Simulation summary

Crystal, Symmetry, Method, Result
trigonal Hf₂VSe₄Te₂, No. 156, r²SCAN, magnetic moment 0.13 μ_B/atom
MgK2ZnH5F, I4mm, GGA-PBEsol, volume per atom 12.1 Å3/atom